Computed values

Crystal	Case	Method	Remark	Vacancy-assisted diffusion activation energy measured from the Ru self-diffusion value (difference of migration barriers, less the binding to the vacancy) [eV]
substitutional beryllium on an ruthenium site in a-Ru50Ta50	mean over sites	r2SCAN	this method missed its lab check; a learned potential made the glass; only 2 sites gave a value; sites were chosen for an easy hop of the host's atom	0.47
substitutional yttrium on an ruthenium site in a-Ru70Ta30	mean over sites	RPBE on r²SCAN geometries	the same calculation in r2SCAN missed its lab check; a learned potential made the glass; some hops differ from the host atom's; only 1 site gave a value; sites were chosen for an easy hop of the host's atom	-2.24
substitutional antimony on an ruthenium site in a-Ru50Ta50	mean over sites	r2SCAN	this method missed its lab check; a learned potential made the glass; only 1 site gave a value; sites were chosen for an easy hop of the host's atom	-0.74